Computed values

At the vdW-DF-cx level, Ti2SSe3 (space group P-3m1) shows a volume of 20.6 Å³ per atom.

According to HSE06, MgAg4Zn2Ga (space group P4/mmm) (remark: doubtful: it relaxed to a cell whose proportions differ from the given one's by over 8%) has a volume of 16.7 Å³ per atom.

At the PBEsol level, Cd3SeTe2 (space group Imm2) shows a volume of 32.0 Å³ per atom.

At the PBEsol level, MgAu2GeS2Se2 (space group No. 5) shows a volume of 23.2 Å³ per atom.